Computed values

CdTeO3 (No. 61) | r²SCAN | formation energy: -1.19 eV per atom; vs observed: CdTeO3 (phase not stated): formation enthalpy -645.6 kJ/mol (crystalline)
Li17Mg5Pd7Ge7Te4 (No. 160) | r2SCAN+rVV10 | formation energy: -0.71 eV per atom
CsCu2NbTe4 (No. 40) | r2SCAN+rVV10 | formation energy: -0.59 eV per atom
Na2NiHfO4 (No. 13) | r2SCAN+U | formation energy: -2.48 eV per atom
ZrMoC2 (No. 194) | r²SCAN | formation energy: -0.59 eV per atom
Ba4Al4SnSi3 (P-6m2) | r2SCAN+rVV10 | formation energy: -0.50 eV per atom
ZnBe2O3 (No. 36) | r²SCAN | formation energy: -2.51 eV per atom
TiSi2O6 (C2/c) | HSE06 | formation energy: -2.99 eV per atom
CrTaO4 (No. 74) | r2SCAN+U | formation energy: -2.85 eV per atom
LaCuSnTe (No. 129) | PBEsol | formation energy: -0.68 eV per atom
TlGa3Al4I16 (P2) | r²SCAN | formation energy: -0.69 eV per atom
GaHfNI (No. 63) | r2SCAN+rVV10 | formation energy: -1.17 eV per atom